Computed values

free-standing (010) slab of polar orthorhombic (Pca21) HfO2 with 6 cation layers, polar axis c, 2×1 cell, bare, doped with 1 Ti for Hf per 53 Å² cell, dopants in the outermost cation layer at the face with the higher vacuum level before doping / r2SCAN on r2SCAN+rVV10 geometries (remark: not checked against measurements) / E_sol (from rutile TiO2, releasing m-HfO2) -0.659 eV per Ti / doping-induced change in the vacuum-level step (face with the higher undoped vacuum level minus face with the lower) -0.20 eV